Computed values

Formula  Symmetry  Case  experiment  Method  Workfunction [eV]
YB4  P4/mbm  (221) surface, ending in Y over 4 B  YB4 (phase not stated): work function 3.45 eV (1890 K, effective work function, approximate, thermionic emission)  r2SCAN  3.8
Ti15TaO32(001) slab  P-4m2  outermost layer 4 O, subsurface 4 Ti, 4 O, 4 O and Ti3Ta  -  r²SCAN+U  3.7
arsenopyrite-type RuSbTe(100) slab  P2_1/c  outermost layer Te, subsurface Ru  -  r2SCAN  4.8
inverse spinel ferroferric oxide(311) slab  -  outermost layer 3 O (out of 4 O), subsurface Fe  Fe3O4 (magnetite, Fd-3m): work function 5.2 eV (approximate value)  r2SCAN  4.9
Ba6Ga5O(10-11) slab  R-3c  outermost layer a half layer of O, subsurface Ga  -  r2SCAN  2.8
ordered Sn0.75Ge0.25(101) slab  P-4m2  outermost layer Sn, subsurface Sn and SnGe  -  r2SCAN  4.4
dimolybdenum carbide(0001) slab  P-31m  outermost layer C, subsurface 3 Mo  Mo2C (phase not stated): work function 4.74 eV  r2SCAN  5.5
LaPdO3(010) slab  Pnma  outermost layer O, subsurface Pd  -  r2SCAN  5.8